## interstitial O near the interface of orthorhombic HfO2(100) on amorphous SiO2, 1.2 Å into the amorphous SiO2 from interface 1, bonded to 2 O at charge +2, bonded to 1 Hf + 1 Si at charge -2
r2SCAN results
remark: one site in one model; includes a wider rearrangement of the stack; the defect moves or rebonds away from this site; its depth differs with its charge; the same calculation in HSE06 missed its lab check
ε(+1/0) − E_VBM (orthorhombic HfO2): 0.91 eV